DFT results

compound; symmetry; system; functional; remark; formation energy with the Fermi level at midgap [eV]
Mg3TeSe2; Cc; V_Se center, Wyck. 4a, frac. coords. 0.39 0.25 0.63, most defect-favoring growth limit; r2SCAN+rVV10 with HSE06 band edges; further charges may be stable; 1.66
Cu2ZrTe3; C2/m; Al on Zr's site, in the growth that favours it most; r2SCAN+rVV10 with HSE06 band edges; -; 0.48